Simulation summary

Within vdW-DF2, the yttrium niobium silicide YNbSi (space group I4/mmm) (remark: doubtful: it includes the strain energy of another functional's geometry) is found to have a formation energy per atom of -0.47 eV/atom.
Within GGA-PBEsol, the zirconium titanium gallium antimonide Zr3Ti3GaSb2 (space group P-62m) is found to have a formation energy per atom of -0.69 eV/atom.